{"formula": "Sc2PbZrO6", "sg": "#146", "case": "V_Zr^{0}, relative to the pure elements, supercell of 70 atoms", "xc": "PBEsol", "formation energy E_f [eV]": 11.85}
{"formula": "RuPt8", "sg": "#139", "xc": "r²SCAN+SOC", "DOS within ~0.2 eV of EF [states/eV per atom]": 1.563}
{"formula": "Sc2Mn2CoAl", "sg": "#12", "xc": "PBEsol", "formation energy per atom [eV per atom]": -0.28}
{"formula": "WMoS4", "sg": "#187", "case": "S_W^{0}, relative to the pure elements, supercell of 24 atoms", "xc": "LDA", "remark": "doubtful: it includes the strain energy of another functional's geometry", "formation energy E_f [eV]": 5.49}
{"formula": "TiNb4Ge3(100) surface", "sg": "#140", "case": "10.1 Å thick layer", "xc": "PBEsol", "DOS within ~0.2 eV of EF [states/eV per atom]": 0.876}
{"formula": "Ir2Si(010) surface", "sg": "#62", "case": "8.0 Å thick layer", "xc": "PBEsol", "DOS within ~0.2 eV of EF [states/eV per atom]": 0.826}
{"formula": "CsTaI6", "sg": "#15", "case": "V_Ta^{0}, calculated in a cell of 32 atoms", "xc": "HSE06", "calculated electronic gap between occupied and empty levels [eV]": 0.000}
{"formula": "CaNbSi2O7", "sg": "#5", "case": "O_i^{0}, relative to the pure elements, supercell of 33 atoms", "xc": "PBEsol", "formation energy E_f [eV]": -3.61}